Crystal, System, Theory, Remark, Result
aqueous cleavage of the Hf-O bond of Hf(OH)3-OY(OH)2(H2O) (a cluster model of doped or mixed HfO2) by HCl, "3 extra explicit H2O, [preassociated etchant] = 1 M, via initial coordination of the entering group to the metal", LC-ωPBE-D3(BJ)/SMD//B3LYP-D4, "this method missed its lab check; the metal has fewer neighbors than in many solids, so may react far more easily than its film; the metal may hold too few waters; ωB97M-V's barriers on metals are below measured ones; forms with a further bridge, which can be much lower, were left out", "Gibbs free energy barrier at 25 °C (largest rise from the reactants or any preceding minimum) 63.7 kJ mol⁻¹; log10 k (Eyring, per bond, k in s⁻¹, 25 °C, 1 M preassociated etchant) 1.6"
"Si-Si oxidation by H2SO5(aq) at SiF2-Si (edge of H-passivated Si10 cage, Si(100) cluster model)", "3 extra explicit H2O, preassociated etchant at 1 mol/L, multistep oxidation", r2SCAN-D4/SMD//B3LYP-D4, this method missed its lab check, "Gibbs free energy barrier at 25 °C (largest rise from the reactants or any preceding minimum) 69.1 kJ mol⁻¹; log10 k (Eyring, per bond, k in s⁻¹, 25 °C, 1 M preassociated etchant) 0.7"
the aqueous cleavage of the Si-O bond of Si(OSiH3)3-OH (a cluster model of SiO2) by water (helped by acetic acid), "3 further explicit waters, etchant at 1 mol/L, associative path", ωB97M-V/C-PCM//B3LYP-D4, this method missed its lab check, Gibbs free energy barrier at 25 °C (largest rise from the reactants or any preceding minimum) 73.8 kJ mol⁻¹; base-10 logarithm of the per-bond Eyring rate in s⁻¹ at 25 °C and an etchant concentration of 1 mol L⁻¹ -0.1
the aqueous cleavage of the Ge-Ge bond of Ge(OGeH3)2(GeH3)-GeH3 (a cluster model of germanium under its native oxide) by HF, "3 further explicit waters, etchant at 1 mol/L, associative path", PBE0-D3(BJ)/SMD//B3LYP-D4, "this method missed its lab check; rough, as its top isn't a saddle; ωB97M-V's barriers for Ge and SiGe are far above those from measured etch rates", Gibbs free energy barrier at 25 °C (largest rise from the reactants or any preceding minimum) 127.1 kJ mol⁻¹; base-10 logarithm of the per-bond Eyring rate in s⁻¹ at 25 °C and an etchant concentration of 1 mol L⁻¹ -9.5
the aqueous cleavage of the Sn-O bond of Sn(OH)3-OSn(OH)3 (a cluster model of SnO2) by HF2⁻, "6 further explicit waters, etchant at 1 mol/L, an alternative to the lowest path found, a path on which the metal first binds the new group", ωB97M-V/SMD//B3LYP-D4, "this method missed its lab check; the metal has fewer neighbors than in many solids, so may react far more easily than its film; the metal may hold too few waters; ωB97M-V's barriers on metals are below measured ones; forms with a further bridge, which can be much lower, were left out", Gibbs free energy barrier at 25 °C (largest rise from the reactants or any preceding minimum) 65.1 kJ mol⁻¹
oxidation of the Si–H bond of Si(OH)3-H in aqueous H2O2/HF solution, "3 extra explicit H2O, preassociated etchant at 1 mol/L, multistep oxidation", r2SCAN-D4/SMD//B3LYP-D4, this method missed its lab check, "Gibbs free energy barrier at 25 °C (largest rise from the reactants or any preceding minimum) 63.6 kJ mol⁻¹; log10 k (Eyring, per bond, k in s⁻¹, 25 °C, 1 M preassociated etchant) 1.7"
the aqueous cleavage of the Si-N bond of Si(SiH3)3-NHSiH3 (a cluster model of silicon-rich nitride) by water (helped by H3PO4), "3 further explicit waters, etchant at 1 mol/L, direct path with no adduct", ωB97M-V/SMD//B3LYP-D4, this method missed its lab check; ωB97M-V's Si-N barriers are far below those from measured etch rates, Gibbs free energy barrier at 25 °C (largest rise from the reactants or any preceding minimum) 39.5 kJ mol⁻¹; base-10 logarithm of the per-bond Eyring rate in s⁻¹ at 25 °C and an etchant concentration of 1 mol L⁻¹ 5.9; dilute-limit log k at 25 °C (k = second-order Eyring rate constant per bond in M⁻¹ s⁻¹) 5.9
aqueous cleavage of the Hf-O bond of Hf(OH)3-OZr(OH)3 (a cluster model of doped or mixed HfO2) by HCl, "3 extra explicit H2O, [preassociated etchant] = 1 M, via initial coordination of the entering group to the metal", ωB97M-V/C-PCM//B3LYP-D4, "this method missed its lab check; the metal has fewer neighbors than in many solids, so may react far more easily than its film; the metal may hold too few waters; ωB97M-V's barriers on metals are below measured ones; forms with a further bridge, which can be much lower, were left out", "Gibbs free energy barrier at 25 °C (largest rise from the reactants or any preceding minimum) 64.5 kJ mol⁻¹; log10 k (Eyring, per bond, k in s⁻¹, 25 °C, 1 M preassociated etchant) 1.5"
aqueous cleavage of the Si-N bond of Si(OPO(OH)2)(OH)2-NHSiH3 (a cluster model of nitride in phosphoric acid) by water (helped by NH3), "3 added explicit waters, c(etchant) = 1 mol/L, associative path instead of the lowest path located", PBE0-D3(BJ)/SMD//B3LYP-D4, this method missed its lab check; ωB97M-V's Si-N barriers are far below those from measured etch rates, Gibbs free energy barrier at 25 °C (largest rise from the reactants or any preceding minimum) 62.7 kJ mol⁻¹
cleavage of the Si–Si bond in the Si cluster model Si(SiH3)(OH)2-SiH3 by aqueous HF2⁻, "no further explicit solvent waters, etchant at 1 M, associative pathway", r2SCAN-D4/SMD//B3LYP-D4, this method missed its lab check; with so few waters the barrier may be far off, Gibbs free energy barrier at 25 °C (largest rise from the reactants or any preceding minimum) 45.0 kJ mol⁻¹; base-10 logarithm of the per-bond Eyring rate in s⁻¹ at 25 °C and an etchant concentration of 1 mol L⁻¹ 4.9
Si-H oxidation in SiH2(SiH3)-H by H2O2 with HF in water (Si cluster model), "3 extra explicit H2O, preassociated etchant at 1 mol/L, multistep oxidation", ωB97M-V/C-PCM//B3LYP-D4, this method missed its lab check, "Gibbs free energy barrier at 25 °C (largest rise from the reactants or any preceding minimum) 154.0 kJ mol⁻¹; log10 k (Eyring, per bond, k in s⁻¹, 25 °C, 1 M preassociated etchant) -14.2"
Mo-O bond breaking by HF(aq) in MoO3 modeled as a MoO2(OH)-OMoO2OH cluster, "no further explicit waters, etchant at 1 mol/L, a path on which the metal first binds the new group", r2SCAN-D4/SMD//B3LYP-D4, "this method missed its lab check; the metal has fewer neighbors than in many solids, so may react far more easily than its film; the metal may hold too few waters; ωB97M-V's barriers on metals are below measured ones; forms with a further bridge, which can be much lower, were left out", Gibbs free energy barrier at 25 °C (largest rise from the reactants or any preceding minimum) 35.5 kJ mol⁻¹; base-10 logarithm of the per-bond Eyring rate in s⁻¹ at 25 °C and an etchant concentration of 1 mol L⁻¹ 6.6
wet chemical oxidation of the Ge-Si bond in SiGe (cluster model Ge(SiH3)3-SiH3) by ClO⁻ in water, "+3 explicit H2O, 1 M etchant, 1-step oxidation, alternative to the lowest route found", r2SCAN-D4/SMD//B3LYP-D4, "this method missed its lab check; only the oxidant's O transfer was searched, and its Cl transfer may be much faster; ωB97M-V's barriers for Ge and SiGe are far above those from measured etch rates", Gibbs free energy barrier at 25 °C (largest rise from the reactants or any preceding minimum) 55.1 kJ mol⁻¹
F⁻-induced Ge-Ge bond breaking in Ge(GeH3)(OH)2-GeH3 (a germanium cluster model) in water, "1 M etchant, 4 more waters treated explicitly, associative channel", PBE0-D3(BJ)/SMD//B3LYP-D4, this method missed its lab check; ωB97M-V's barriers for Ge and SiGe are far above those from measured etch rates, Gibbs free energy barrier at 25 °C (largest rise from the reactants or any preceding minimum) 106.8 kJ mol⁻¹; base-10 logarithm of the per-bond Eyring rate in s⁻¹ at 25 °C and an etchant concentration of 1 mol L⁻¹ -5.9
the aqueous oxidation of the Ge-Ge bond of GeH(OH)2-GeH3 (a cluster model of germanium) by H2O2 with HF, "3 further explicit waters, etchant at 1 mol/L, its parts already together, multistep oxidation", r2SCAN-D4/SMD//B3LYP-D4, this method missed its lab check; ωB97M-V's barriers for Ge and SiGe are far above those from measured etch rates, "Gibbs free energy barrier at 25 °C (largest rise from the reactants or any preceding minimum) 91.7 kJ mol⁻¹; log10 k (Eyring, per bond, k in s⁻¹, 25 °C, 1 M preassociated etchant) -3.3"
aqueous In-N scission with HF2⁻ as the etching species (In(NH2)2(NH3)-NHIn(NH2)2(NH3) cluster for InN), "pathway with the entering group first bound to the metal, at 1 M etchant with 3 more explicit waters", ωB97M-V/SMD//B3LYP-D4, "this method missed its lab check; the metal has fewer neighbors than in many solids, so may react far more easily than its film; the metal may hold too few waters; ωB97M-V's barriers on metals are below measured ones; forms with a further bridge, which can be much lower, were left out", Gibbs free energy barrier at 25 °C (largest rise from the reactants or any preceding minimum) 52.3 kJ mol⁻¹; base-10 logarithm of the per-bond Eyring rate in s⁻¹ at 25 °C and an etchant concentration of 1 mol L⁻¹ 3.6
"Ge–Si bond scission in GeH(OH)2-SiH3, a molecular model of SiGe, via acidic hydrolysis with H3O⁺ in water", "3 additional explicit water molecules, 1 M etchant, direct pathway without an adduct, not the lowest path found", PBE0-D3(BJ)/SMD//B3LYP-D4, "this method missed its lab check; probably too high, as the hydronium must stay beside the bond; ωB97M-V's barriers for Ge and SiGe are far above those from measured etch rates", Gibbs free energy barrier at 25 °C (largest rise from the reactants or any preceding minimum) 210.7 kJ mol⁻¹
the aqueous cleavage of the Al-P bond of AlCl2(H2O)-PH2 (a cluster model of AlP) by HBr, "3 further explicit waters, etchant at 1 mol/L, its parts already together, a path on which the metal first binds the new group", PBE0-D3(BJ)/SMD//B3LYP-D4, "this method missed its lab check; the metal has fewer neighbors than in many solids, so may react far more easily than its film; the metal may hold too few waters; ωB97M-V's barriers on metals are below measured ones", "Gibbs free energy barrier at 25 °C (largest rise from the reactants or any preceding minimum) 43.2 kJ mol⁻¹; log10 k (Eyring, per bond, k in s⁻¹, 25 °C, 1 M preassociated etchant) 5.2"
the aqueous cleavage of the Si-O bond of Si(OH)3-OSi(CH3)3 (a cluster model of a silylated oxide or low-k film) by H3PO4, "3 further explicit waters, etchant at 1 mol/L, an alternative to the lowest path found, associative path", r2SCAN-D4/SMD//B3LYP-D4, this method missed its lab check, Gibbs free energy barrier at 25 °C (largest rise from the reactants or any preceding minimum) 69.4 kJ mol⁻¹
cleavage of the Si-N bond in Si(NH2)2(OH)-NHSiH3 (a Si3N4 model cluster) by aqueous F⁻, "2 added explicit waters, c(etchant) = 1 mol/L, associative path instead of the lowest path located", DLPNO-CCSD(T)/CBS//B3LYP-D4 plus ωB97M-V/SMD solvation, this method missed its lab check; ωB97M-V's Si-N barriers are far below those from measured etch rates, Gibbs free energy barrier at 25 °C (largest rise from the reactants or any preceding minimum) 64.6 kJ mol⁻¹
the aqueous cleavage of the Si-Si bond of SiH2(SiH3)-SiH3 (a cluster model of silicon) by HF, "6 further explicit waters, etchant at 1 mol/L, associative path", ωB97M-V/SMD//B3LYP-D4, this method missed its lab check, Gibbs free energy barrier at 25 °C (largest rise from the reactants or any preceding minimum) 104.3 kJ mol⁻¹; base-10 logarithm of the per-bond Eyring rate in s⁻¹ at 25 °C and an etchant concentration of 1 mol L⁻¹ -5.5; dilute-limit log k at 25 °C (k = second-order Eyring rate constant per bond in M⁻¹ s⁻¹) -5.5
breaking of the germanium-germanium bond in GeH(OH)2-GeH3 (a molecular model of germanium) by the NH2O⁻ ion in water, "1 M etchant, 3 more waters treated explicitly, associative channel", r2SCAN-D4/SMD//B3LYP-D4, this method missed its lab check; ωB97M-V's barriers for Ge and SiGe are far above those from measured etch rates, Gibbs free energy barrier at 25 °C (largest rise from the reactants or any preceding minimum) 69.8 kJ mol⁻¹; base-10 logarithm of the per-bond Eyring rate in s⁻¹ at 25 °C and an etchant concentration of 1 mol L⁻¹ 0.6
"Sc–O bond scission in Sc(OH)F(H2O)-OSc(OH)2(H2O), a molecular model of Sc2O3, via acidic hydrolysis with H3O⁺ in water", "3 additional explicit water molecules, 1 M etchant, hydrolysis", r2SCAN-D4/SMD//B3LYP-D4, "this method missed its lab check; the metal has fewer neighbors than in many solids, so may react far more easily than its film; the metal may hold too few waters; ωB97M-V's barriers on metals are below measured ones; forms with a further bridge, which can be much lower, were left out", Gibbs free energy barrier at 25 °C (largest rise from the reactants or any preceding minimum) 40.1 kJ mol⁻¹; base-10 logarithm of the per-bond Eyring rate in s⁻¹ at 25 °C and an etchant concentration of 1 mol L⁻¹ 5.8
the aqueous cleavage of the Si-B bond of SiF3-BH3⁻ (a cluster model of boron-doped silicon) by water, "3 further explicit waters, in pure water, associative path", ωB97M-V/SMD//B3LYP-D4, this method missed its lab check, Gibbs free energy barrier at 25 °C (largest rise from the reactants or any preceding minimum) 141.1 kJ mol⁻¹; log10 of the per-bond transition state theory rate in s⁻¹ at 25 °C in pure H2O -11.9